First-principles data

## CdInCl3 in #62
r2SCAN+rVV10 with independent particles and HSE06's gap, at 589 nm results
double refraction at 589 nm (if that is longer than the direct-gap wavelength): 0.088
index of refraction at λ = 589 nm (if hν is below the direct bandgap): 2.20

## Al2O2(C4O4) in #12
r2SCAN, of the electrons alone, at long wavelengths results
optical anisotropy Δn: 0.386
refractive index (RI): 1.742

## NaIrS2 in #194
r2SCAN+rVV10 results
net spin moment: 0.0 Bohr magnetons per atom

## Li2ZnGe in #194
PBEsol results
Allen–Dynes logarithmic average frequency: 17.1 meV
λ × mean-squared phonon energy: 124 meV²

## LiBeP in #129
time-dependent LDA results
TDDFT principal electron energy-loss peak position: 17.4 eV

## MgZnSn2O6 in R3
r2SCAN results
volumetric mass density: 6.28 g cm⁻³
formation energy ΔE_cp relative to the most competing phases: 26 meV/atom
cohesive energy of the solid: 4.70 eV per atom

## NbAuB in Cmcm
r2SCAN results
volumetric mass density: 12.38 g cm⁻³
cohesive energy of the solid: 5.85 eV per atom
density of states at the Fermi level: 0.314 per eV per atom

## Cs4Ta3SbF24 in #148
r2SCAN, of the electrons alone, at long wavelengths results
refractive index (RI): 1.426
optical anisotropy Δn: 0.001